We ran r2SCAN+rVV10 on the (001) surface of antipolar orthorhombic (Pbca) Hf0.5Zr0.5O2 (long axis a, with water at a chemical potential of -1.0 eV from a free molecule's energy at 0 K, lowest termination found) (remark: not checked against measurements) and found that its water coverage is 9.5 H2O per nm².
When Ru2LuSi2 (I4/mmm, tetragonal) (DFT-r2SCAN optimised crystal structure) is calculated with r2SCAN with spin–orbit coupling + Boltzmann transport with a constant mean free path (remark: not checked against measurements), the transverse orbital magnetoresistance Δρ/ρ at Bλ = 100 T nm (averaged over three axes) is 0.36 %, the transverse orbital magnetoresistance Δρ/ρ at Bλ = 1000 T nm (averaged over three axes) is 16 %, the orbital Δρ/ρ (B ∥ I, three-axis average, Bℓ = 100 T nm) is 0.15 % and the orbital Δρ/ρ (B ∥ I, three-axis average, Bℓ = 1000 T nm) is 7.5 %.
When gaseous SbH2(NH2)⁺ (doublet, cation of: amidodihydridoantimony) is calculated with ωB97X-D3(BJ), the energy of zero-point vibrations is 1.067 eV, the lowest normal-mode frequency (harmonic) is 356 cm^-1 and the largest harmonic wavenumber is 3634 cm^-1.
We ran ωB97X-D3(BJ) on gaseous BOCl⁺ (doublet, cation of: chlorooxoboron) and found that its energy of zero-point vibrations is 0.192 eV.